| Compound | Theory | Remark | Formation energy per atom of monolayer 3 relative to the unstrained bulk metal [eV] |
|---|---|---|---|
| coherent epitaxial W film on Au(110) | RPBE | the same calculation in r2SCAN+rVV10 missed its lab check on wetting | -0.16 |
| coherent epitaxial Al film on Mo(110) | DFT-PBEsol | the same calculation in r2SCAN+rVV10 missed its lab check on wetting; a layer relaxed to another structure in this method | 0.06 |
| coherently strained Ru film on bare cubic TaN(100) | r2SCAN+rVV10 | this method missed its lab check on wetting; includes a change of the substrate itself; a form with a torn or sheared substrate is lower; a soft, vacancy-free slab, unlike the real crystal; the slab's layers can slide, which moves energies by 0.2 eV | 0.21 |
| coherent epitaxial Ni film on Pd(100) | r2SCAN+rVV10 | this method missed its lab check on wetting; the program warned about an electronic state; the slab's magnetism may be an artefact | 0.18 |